Computed values

Crystal	System	Theory	Result
protonolysis reaction SnCl$_2$(g) + HCOOH(g) → Sn(HCOO)Cl(g) + HCl(g)	-	ωB97X-D3(BJ)	entropy of activation at 298 K and 1 bar (singlet pathway, from separated reactants) -160.0 J/(mol K); ΔZPE‡ (singlet, relative to separated reactants) -7.3 kJ/mol
gas-phase silylation reaction In(CH$_3$)$_3$ + SiHCl$_3$ → In(SiCl$_3$)(CH$_3$)$_2$ + CH$_4$	-	ωB97X-D3(BJ)	entropy of activation at 298 K and 1 bar (singlet pathway, from separated reactants) -160.9 J/(mol K); ΔZPE‡ (singlet, relative to separated reactants) -1.9 kJ/mol
gas-phase silylation reaction SiH$_2$Cl$_2$ + SiHCl$_3$ → SiH$_2$ClSiCl$_3$ + HCl	-	ωB97X-D3(BJ)	entropy of activation at 298 K and 1 bar (singlet pathway, from separated reactants) -160.1 J/(mol K); ΔZPE‡ (singlet, relative to separated reactants) -5.6 kJ/mol
gas-phase oxidative addition of H$_2$ to CuCl to form CuH$_2$Cl	-	ωB97X-D3(BJ)	ΔS$_{act}$ at 298 K and 1 bar (triplet PES, separated reactants as reference) -80.8 J/(mol K); change in zero-point energy on going from the free reactants to the triplet transition state -8.3 kJ/mol
gas-phase silylation reaction GeCl$_4$ + SiH$_2$Cl$_2$ → GeCl$_3$SiHCl$_2$ + HCl	-	ωB97X-D3(BJ)	entropy of activation at 298 K and 1 bar (singlet pathway, from separated reactants) -148.2 J/(mol K); ΔZPE‡ (singlet, relative to separated reactants) -6.1 kJ/mol
protolysis reaction WCl$_6$(g) + HN(CH$_3$)$_2$(g) → W(N(CH$_3$)$_2$)Cl$_5$(g) + HCl(g)	-	ωB97X-D3(BJ)	entropy of activation at 298 K and 1 bar (singlet pathway, from separated reactants) -171.9 J/(mol K); ΔZPE‡ (singlet, relative to separated reactants) 1.1 kJ/mol
metathesis reaction SiHCl$_3$ + SiH$_2$I$_2$ → SiCl$_3$I + SiH$_3$I in the gas phase	-	ωB97X-D3(BJ)	entropy of activation at 298 K and 1 bar (singlet pathway, from separated reactants) -165.3 J/(mol K); ΔZPE‡ (singlet, relative to separated reactants) -0.5 kJ/mol
gas-phase protolysis MoO2Br2 + (CH3)2NNH2 → MoO2(CH3N(CH3)NH)Br + HBr	-	ωB97X-D3(BJ)	entropy of activation at 298 K and 1 bar (singlet pathway, from separated reactants) -196.3 J/(mol K); ΔZPE‡ (singlet, relative to separated reactants) -1.9 kJ/mol
gas-phase protolysis Pt(MeCp)(CH3)3 + HI → Pt(CH3)3I + MeCpH	MeCpH: 1-methylcyclopentadiene	ωB97X-D3(BJ)	entropy of activation at 298 K and 1 bar (singlet pathway, from separated reactants) -157.0 J/(mol K); ΔZPE‡ (singlet, relative to separated reactants) 2.7 kJ/mol
the gas-phase protolysis Ir(MeCp)(cod) + HI → Ir(cod)I + MeCpH	MeCpH: 1-methylcyclopentadiene, cod: 1,5-cyclooctadiene	ωB97X-D3(BJ)	entropy of activation at 298 K and 1 bar (singlet pathway, from separated reactants) -156.1 J/(mol K); ΔZPE‡ (singlet, relative to separated reactants) 11.5 kJ/mol
gas-phase reaction Si(CH3)2(N(CH3)2)2 + Si(OH)(OSiH3)3 → Si(OH)(CH3)2(N(CH3)2) + Si(OSiH3)3(N(CH3)2)	second reactant: a molecular model of a lone silanol; surface modeled: silica	ωB97X-D3(BJ)	entropy of activation at 298 K and 1 bar (singlet pathway, from separated reactants) -284.9 J/(mol K); ΔZPE‡ (singlet, relative to separated reactants) 16.5 kJ/mol
gas-phase reaction Hf(CH3O)3Cp + SiH3NHSiH3 → Hf(N(SiH3)2)(CH3O)2Cp + CH3OH	second reactant: a molecular model of an imide bridge; surface modeled: silicon nitride	ωB97X-D3(BJ)	entropy of activation at 298 K and 1 bar (singlet pathway, from separated reactants) -227.0 J/(mol K); ΔZPE‡ (singlet, relative to separated reactants) -1.3 kJ/mol
the gas-phase protolysis MoOF4 + HI → MoOF3I + HF	-	ωB97X-D3(BJ)	entropy of activation at 298 K and 1 bar (singlet pathway, from separated reactants) -141.6 J/(mol K); ΔZPE‡ (singlet, relative to separated reactants) 0.5 kJ/mol
gas-phase ligand exchange Ru(C2H5)Cp(CO)2 + SiH2Cl2 → RuHCp(CO)2 + SiHCl2CH2CH3	-	ωB97X-D3(BJ)	entropy of activation at 298 K and 1 bar (singlet pathway, from separated reactants) -192.1 J/(mol K); ΔZPE‡ (singlet, relative to separated reactants) 1.6 kJ/mol
metathesis reaction MoCl$_5$ + SiH$_2$I$_2$ → MoCl$_4$I + SiH$_2$ClI in the gas phase	-	ωB97X-D3(BJ)	activation entropy at 298 K and 1 bar relative to the separated reactants on the doublet surface -190.8 J/(mol K); zero-point vibrational energy contribution to the enthalpy of activation from separated reactants along the doublet path 2.9 kJ/mol
metathesis reaction Rh(CH$_2$CHCH$_2$)$_3$ + SiH$_2$Cl$_2$ → RhH(CH$_2$CHCH$_2$)$_2$ + SiHCl$_2$CH$_2$CHCH$_2$ in the gas phase	-	ωB97X-D3(BJ)	entropy of activation at 298 K and 1 bar (singlet pathway, from separated reactants) -178.4 J/(mol K); ΔZPE‡ (singlet, relative to separated reactants) 4.8 kJ/mol
gas-phase protolysis Ru(C2H5)Cp(CO)2 + N2H4 → Ru(NH2NH)Cp(CO)2 + C2H6	-	ωB97X-D3(BJ)	entropy of activation at 298 K and 1 bar (singlet pathway, from separated reactants) -174.3 J/(mol K); ΔZPE‡ (singlet, relative to separated reactants) -11.2 kJ/mol
the gas-phase protolysis Ir(acac)(cod) + HCl → Ir(cod)Cl + Hacac	Hacac: acetylacetone (enol), acac: acetylacetonate, cod: 1,5-cyclooctadiene	ωB97X-D3(BJ)	entropy of activation at 298 K and 1 bar (singlet pathway, from separated reactants) -140.8 J/(mol K); ΔZPE‡ (singlet, relative to separated reactants) -1.8 kJ/mol
the gas-phase reaction MoO2Br2 + C6H5OH → MoO2(OC6H5)Br + HBr	second reactant: a molecular model of a phenolic hydroxyl; surface modeled: an oxidised carbon mask, or a resist	ωB97X-D3(BJ)	entropy of activation at 298 K and 1 bar (singlet pathway, from separated reactants) -176.0 J/(mol K); ΔZPE‡ (singlet, relative to separated reactants) -13.0 kJ/mol
metathesis reaction IrF$_6$ + TiCl$_4$ → IrClF$_5$ + TiCl$_3$F in the gas phase	-	ωB97X-D3(BJ)	activation entropy at 298 K and 1 bar (from separated reactants, quartet path) -135.7 J/(mol K); zero-point contribution to the activation enthalpy (from separated reactants, quartet path) -1.3 kJ/mol
abstraction reaction Ga(CH$_3$)$_3$ + H → Ga(CH$_2$)(CH$_3$)$_2$ + H$_2$ in the gas phase	-	ωB97X-D3(BJ)	activation entropy at 298 K and 1 bar relative to the separated reactants on the doublet surface -85.7 J/(mol K); zero-point vibrational energy contribution to the enthalpy of activation from separated reactants along the doublet path -5.2 kJ/mol
gas-phase reaction HCl + Si(NH2)(OSiH3)3 → NH3 + SiCl(OSiH3)3	second reactant: a molecular model of an amino group on oxide; surface modeled: silicon oxynitride	ωB97X-D3(BJ)	entropy of activation at 298 K and 1 bar (singlet pathway, from separated reactants) -178.2 J/(mol K); ΔZPE‡ (singlet, relative to separated reactants) 23.3 kJ/mol
metathesis reaction SiHCl$_3$ + Al(CH$_3$)$_3$ → SiCl$_3$CH$_3$ + AlH(CH$_3$)$_2$ in the gas phase	-	ωB97X-D3(BJ)	entropy of activation at 298 K and 1 bar (singlet pathway, from separated reactants) -191.8 J/(mol K); ΔZPE‡ (singlet, relative to separated reactants) 10.8 kJ/mol
gas-phase abstraction Pt(CH3)2(cod) + CH3 → Pt(cyclo[CH2CH2CHCHCH2CHCHCH])(CH3)2 + CH4	cod: 1,5-cyclooctadiene	ωB97X-D3(BJ)	activation entropy at 298 K and 1 bar relative to the separated reactants on the doublet surface -128.2 J/(mol K); zero-point vibrational energy contribution to the enthalpy of activation from separated reactants along the doublet path -3.6 kJ/mol
metathesis reaction Ti(CH$_3$)Cl$_3$ + Si$_2$H$_6$ → TiH(CH$_3$)Cl$_2$ + SiH$_3$SiH$_2$Cl in the gas phase	-	ωB97X-D3(BJ)	entropy of activation at 298 K and 1 bar (singlet pathway, from separated reactants) -157.3 J/(mol K); ΔZPE‡ (singlet, relative to separated reactants) 6.4 kJ/mol
the gas-phase silylation YCl3 + SiH4 → Y(SiH3)Cl2 + HCl	-	ωB97X-D3(BJ)	entropy of activation at 298 K and 1 bar (singlet pathway, from separated reactants) -120.3 J/(mol K); ΔZPE‡ (singlet, relative to separated reactants) -3.4 kJ/mol
gas-phase oxidative addition Rh(C2H4)2(acac) + HCl → RhH(C2H4)2(acac)Cl	acac: acetylacetonate	ωB97X-D3(BJ)	entropy of activation at 298 K and 1 bar (singlet pathway, from separated reactants) -138.5 J/(mol K); ΔZPE‡ (singlet, relative to separated reactants) 3.1 kJ/mol
protolysis reaction Rh(CH$_2$CHCH$_2$)$_3$(g) + CH$_3$CH(CH$_3$)OH(g) → Rh(CH$_3$CH(CH$_3$)O)(CH$_2$CHCH$_2$)$_2$(g) + CH$_3$CHCH$_2$(g)	-	ωB97X-D3(BJ)	entropy of activation at 298 K and 1 bar (singlet pathway, from separated reactants) -201.4 J/(mol K); ΔZPE‡ (singlet, relative to separated reactants) -6.0 kJ/mol
gas-phase silylation reaction CuCl + Si$_2$Cl$_6$ → Cu(SiCl$_3$) + SiCl$_4$	-	ωB97X-D3(BJ)	entropy of activation at 298 K and 1 bar (singlet pathway, from separated reactants) -156.3 J/(mol K); ΔZPE‡ (singlet, relative to separated reactants) 2.3 kJ/mol
ZrCl$_3$ + SiH$_3$Cl abstraction channel of the gas-phase ZrCl$_4$ + SiH$_3$ reaction	-	ωB97X-D3(BJ)	activation entropy at 298 K and 1 bar relative to the separated reactants on the doublet surface -128.9 J/(mol K); zero-point vibrational energy contribution to the enthalpy of activation from separated reactants along the doublet path 7.6 kJ/mol
the gas-phase ligand exchange MoO2Br2 + Al(C2H5)3 → MoO2(C2H5)Br + Al(C2H5)2Br	-	ωB97X-D3(BJ)	entropy of activation at 298 K and 1 bar (singlet pathway, from separated reactants) -206.0 J/(mol K); ΔZPE‡ (singlet, relative to separated reactants) 6.1 kJ/mol
protonolysis reaction GaF$_3$(g) + HCOOH(g) → Ga(HCOO)F$_2$(g) + HF(g)	-	ωB97X-D3(BJ)	entropy of activation at 298 K and 1 bar (singlet pathway, from separated reactants) -159.2 J/(mol K); ΔZPE‡ (singlet, relative to separated reactants) 1.0 kJ/mol